Simulation summary

We ran transition-state theory on RPBE with r²SCAN+rVV10's prefactor on a single Ir adatom at an A step (with a square microfacet) of Cu(111) (remark: the same calculation in r2SCAN+rVV10 missed its lab check on barriers; the adatom is metastable, as it's lower once it enters or rearranges the surface; only a scale, as the barrier is under 3 kT) and found that its Γ_hop per path on the terrace at 400 °C is 1.7e+11 s⁻¹.